Simulation summary

- NiRh5Se8 (space group F-43m): r2SCAN meta-GGA plasma energy ħω_p 2.30 eV, RMS Fermi velocity 2.47 ×10⁵ m/s, figure of merit ρ0λ 26.6 ×10⁻¹⁶ Ω m²
- H₁₀Ti₄V (space group I4/m, No. 87): r2SCAN meta-GGA plasma energy ħω_p 2.68 eV, RMS Fermi velocity 2.11 ×10⁵ m/s, figure of merit ρ0λ 16.5 ×10⁻¹⁶ Ω m², ωp,min 2.60 eV, highest plasma frequency ωp in any direction 2.72 eV, ρλ product along the best axis 15.6 ×10⁻¹⁶ Ω m²
- Nb₂NiSi₂ (space group Immm, No. 71): r2SCAN meta-GGA plasma energy ħω_p 2.60 eV, RMS Fermi velocity 3.89 ×10⁵ m/s, figure of merit ρ0λ 29.8 ×10⁻¹⁶ Ω m², ωp,min 2.29 eV, highest plasma frequency ωp in any direction 3.09 eV, ρλ product along the best axis 21.0 ×10⁻¹⁶ Ω m²
- Mn₂NiPd₆ (space group Fmmm, No. 69): r2SCAN meta-GGA plasma energy ħω_p 3.57 eV, RMS Fermi velocity 3.13 ×10⁵ m/s, figure of merit ρ0λ 14.6 ×10⁻¹⁶ Ω m², ωp,min 3.17 eV, highest plasma frequency ωp in any direction 3.89 eV, ρλ product along the best axis 12.2 ×10⁻¹⁶ Ω m²
- Cr₂MoV (space group P4/mmm, No. 123): r2SCAN meta-GGA plasma energy ħω_p 6.06 eV, RMS Fermi velocity 6.66 ×10⁵ m/s, figure of merit ρ0λ 9.21 ×10⁻¹⁶ Ω m², ωp,min 5.98 eV, highest plasma frequency ωp in any direction 6.22 eV, ρλ product along the best axis 8.77 ×10⁻¹⁶ Ω m²
- La4RuAl (space group C2/c): r2SCAN meta-GGA plasma energy ħω_p 2.09 eV, RMS Fermi velocity 2.11 ×10⁵ m/s, figure of merit ρ0λ 26.0 ×10⁻¹⁶ Ω m², ωp,min 1.75 eV, highest plasma frequency ωp in any direction 2.55 eV, ρλ product along the best axis 18.9 ×10⁻¹⁶ Ω m²
- HfP₄Ru₆ (space group P6̄m2, No. 187): r2SCAN meta-GGA plasma energy ħω_p 2.85 eV, RMS Fermi velocity 3.26 ×10⁵ m/s, figure of merit ρ0λ 21.9 ×10⁻¹⁶ Ω m², ωp,min 2.16 eV, highest plasma frequency ωp in any direction 3.87 eV, ρλ product along the best axis 12.5 ×10⁻¹⁶ Ω m²
- Au₂CuIn₃La₃ (space group P6̄2m, No. 189): r2SCAN meta-GGA plasma energy ħω_p 2.93 eV, RMS Fermi velocity 4.19 ×10⁵ m/s, figure of merit ρ0λ 25.7 ×10⁻¹⁶ Ω m², ωp,min 2.17 eV, highest plasma frequency ωp in any direction 4.04 eV, ρλ product along the best axis 14.8 ×10⁻¹⁶ Ω m²
- AuMg₂SiSr (space group I4mm, No. 107): r2SCAN meta-GGA plasma energy ħω_p 4.69 eV, RMS Fermi velocity 7.26 ×10⁵ m/s, figure of merit ρ0λ 17.2 ×10⁻¹⁶ Ω m², ωp,min 3.90 eV, highest plasma frequency ωp in any direction 5.95 eV, ρλ product along the best axis 12.2 ×10⁻¹⁶ Ω m²
- IrSc₂Y (space group Pnma, No. 62): r2SCAN meta-GGA plasma energy ħω_p 1.76 eV, RMS Fermi velocity 1.79 ×10⁵ m/s, figure of merit ρ0λ 32.1 ×10⁻¹⁶ Ω m², ωp,min 1.71 eV, highest plasma frequency ωp in any direction 1.79 eV, ρλ product along the best axis 31.7 ×10⁻¹⁶ Ω m²
- rock-salt AsTm: r2SCAN meta-GGA plasma energy ħω_p 2.02 eV, RMS Fermi velocity 6.76 ×10⁵ m/s, figure of merit ρ0λ 83.1 ×10⁻¹⁶ Ω m²
- LaMnCuGe2 (space group I-4m2): r2SCAN meta-GGA plasma energy ħω_p 3.62 eV, RMS Fermi velocity 4.94 ×10⁵ m/s, figure of merit ρ0λ 20.8 ×10⁻¹⁶ Ω m², ωp,min 3.56 eV, highest plasma frequency ωp in any direction 3.73 eV, ρλ product along the best axis 17.0 ×10⁻¹⁶ Ω m²
- Y3Mg3Au2Ga (space group P-62m): r2SCAN meta-GGA plasma energy ħω_p 3.63 eV, RMS Fermi velocity 4.23 ×10⁵ m/s, figure of merit ρ0λ 17.5 ×10⁻¹⁶ Ω m², ωp,min 2.63 eV, highest plasma frequency ωp in any direction 5.08 eV, ρλ product along the best axis 9.87 ×10⁻¹⁶ Ω m²
- Ge₂NSr₂Tc₂ (space group C2/m, No. 12): r2SCAN meta-GGA plasma energy ħω_p 2.86 eV, RMS Fermi velocity 3.83 ×10⁵ m/s, figure of merit ρ0λ 24.1 ×10⁻¹⁶ Ω m², ωp,min 1.85 eV, highest plasma frequency ωp in any direction 3.95 eV, ρλ product along the best axis 13.4 ×10⁻¹⁶ Ω m²
- AuCu₃Ge (space group Cmcm, No. 63): r2SCAN meta-GGA plasma energy ħω_p 6.34 eV, RMS Fermi velocity 8.85 ×10⁵ m/s, figure of merit ρ0λ 11.2 ×10⁻¹⁶ Ω m², ωp,min 6.00 eV, highest plasma frequency ωp in any direction 6.52 eV, ρλ product along the best axis 10.6 ×10⁻¹⁶ Ω m²
- LaAuZn11 (space group C2/m): r2SCAN meta-GGA plasma energy ħω_p 5.21 eV, RMS Fermi velocity 8.33 ×10⁵ m/s, figure of merit ρ0λ 16.0 ×10⁻¹⁶ Ω m², ωp,min 4.32 eV, highest plasma frequency ωp in any direction 6.22 eV, ρλ product along the best axis 12.1 ×10⁻¹⁶ Ω m²
- Cu₂InPt₆ (space group P4₂/mnm, No. 136): r2SCAN meta-GGA plasma energy ħω_p 3.76 eV, RMS Fermi velocity 4.02 ×10⁵ m/s, figure of merit ρ0λ 15.4 ×10⁻¹⁶ Ω m², ωp,min 3.70 eV, highest plasma frequency ωp in any direction 3.87 eV, ρλ product along the best axis 13.2 ×10⁻¹⁶ Ω m²
- Ir₃Tm₅ (space group P6₃/mcm, No. 193): r2SCAN meta-GGA plasma energy ħω_p 2.36 eV, RMS Fermi velocity 3.16 ×10⁵ m/s, figure of merit ρ0λ 30.8 ×10⁻¹⁶ Ω m², ωp,min 2.31 eV, highest plasma frequency ωp in any direction 2.46 eV, ρλ product along the best axis 27.0 ×10⁻¹⁶ Ω m²
- YZn₂ (space group Fd3̄m, No. 227): r2SCAN meta-GGA plasma energy ħω_p 4.16 eV, RMS Fermi velocity 4.96 ×10⁵ m/s, figure of merit ρ0λ 14.8 ×10⁻¹⁶ Ω m²
- O₃Pd₂ (space group C2/m, No. 12): r2SCAN meta-GGA plasma energy ħω_p 1.00 eV, RMS Fermi velocity 1.66 ×10⁵ m/s, figure of merit ρ0λ 88.3 ×10⁻¹⁶ Ω m², ωp,min 0.70 eV, highest plasma frequency ωp in any direction 1.35 eV, ρλ product along the best axis 48.5 ×10⁻¹⁶ Ω m²
- Co₄Ge₄La₃ (space group I4̄3m, No. 217): r2SCAN meta-GGA plasma energy ħω_p 1.84 eV, RMS Fermi velocity 2.39 ×10⁵ m/s, figure of merit ρ0λ 36.6 ×10⁻¹⁶ Ω m²
- Ba₄InPd₄ (space group P4₂/n, No. 86): r2SCAN meta-GGA plasma energy ħω_p 2.04 eV, RMS Fermi velocity 2.82 ×10⁵ m/s, figure of merit ρ0λ 35.1 ×10⁻¹⁶ Ω m², ωp,min 1.92 eV, highest plasma frequency ωp in any direction 2.09 eV, ρλ product along the best axis 32.8 ×10⁻¹⁶ Ω m²
- CuGeNiRu (space group F4̄3m, No. 216): r2SCAN meta-GGA plasma energy ħω_p 4.94 eV, RMS Fermi velocity 4.94 ×10⁵ m/s, figure of merit ρ0λ 11.5 ×10⁻¹⁶ Ω m²
- Ga₃RuSn₂Y₃ (space group P6̄2m, No. 189): r2SCAN meta-GGA plasma energy ħω_p 1.86 eV, RMS Fermi velocity 3.11 ×10⁵ m/s, figure of merit ρ0λ 52.3 ×10⁻¹⁶ Ω m², ωp,min 1.52 eV, highest plasma frequency ωp in any direction 2.02 eV, ρλ product along the best axis 45.1 ×10⁻¹⁶ Ω m²
- Al₂NiSi₂ (space group Immm, No. 71): r2SCAN meta-GGA plasma energy ħω_p 6.66 eV, RMS Fermi velocity 10.9 ×10⁵ m/s, figure of merit ρ0λ 12.4 ×10⁻¹⁶ Ω m², ωp,min 5.01 eV, highest plasma frequency ωp in any direction 7.63 eV, ρλ product along the best axis 9.71 ×10⁻¹⁶ Ω m²
- Ga₂La₆Ru (space group P6̄2m, No. 189): r2SCAN meta-GGA plasma energy ħω_p 2.30 eV, RMS Fermi velocity 2.45 ×10⁵ m/s, figure of merit ρ0λ 25.0 ×10⁻¹⁶ Ω m², ωp,min 2.24 eV, highest plasma frequency ωp in any direction 2.42 eV, ρλ product along the best axis 23.0 ×10⁻¹⁶ Ω m²
- FeZn₃ (space group Pm3̄m, No. 221): r2SCAN meta-GGA plasma energy ħω_p 6.97 eV, RMS Fermi velocity 8.33 ×10⁵ m/s, figure of merit ρ0λ 10.7 ×10⁻¹⁶ Ω m², current spin polarisation P 78 %
- γ-HTi (space group P4₂/mmc, No. 131): r2SCAN meta-GGA plasma energy ħω_p 3.27 eV, RMS Fermi velocity 3.05 ×10⁵ m/s, figure of merit ρ0λ 15.2 ×10⁻¹⁶ Ω m², ωp,min 2.53 eV, highest plasma frequency ωp in any direction 4.39 eV, ρλ product along the best axis 8.74 ×10⁻¹⁶ Ω m²
- Ir₆MnNb (space group P6̄m2, No. 187): r2SCAN meta-GGA plasma energy ħω_p 3.86 eV, RMS Fermi velocity 3.93 ×10⁵ m/s, figure of merit ρ0λ 14.1 ×10⁻¹⁶ Ω m², ωp,min 3.64 eV, highest plasma frequency ωp in any direction 4.27 eV, ρλ product along the best axis 11.7 ×10⁻¹⁶ Ω m²
- Ga₅Pd₂Sr (space group Immm, No. 71): r2SCAN meta-GGA plasma energy ħω_p 5.11 eV, RMS Fermi velocity 8.52 ×10⁵ m/s, figure of merit ρ0λ 17.0 ×10⁻¹⁶ Ω m², ωp,min 4.35 eV, highest plasma frequency ωp in any direction 5.68 eV, ρλ product along the best axis 14.3 ×10⁻¹⁶ Ω m²
- Ca₂InRh (space group Cm, No. 8): r2SCAN+rVV10 plasma energy ħω_p 3.71 eV, RMS Fermi velocity 4.84 ×10⁵ m/s, figure of merit ρ0λ 18.6 ×10⁻¹⁶ Ω m², ωp,min 2.43 eV, highest plasma frequency ωp in any direction 4.48 eV, ρλ product along the best axis 14.3 ×10⁻¹⁶ Ω m²
- NPtTi₂ (space group Cmcm, No. 63): r2SCAN meta-GGA plasma energy ħω_p 3.65 eV, RMS Fermi velocity 3.83 ×10⁵ m/s, figure of merit ρ0λ 14.9 ×10⁻¹⁶ Ω m², ωp,min 2.50 eV, highest plasma frequency ωp in any direction 4.17 eV, ρλ product along the best axis 12.0 ×10⁻¹⁶ Ω m²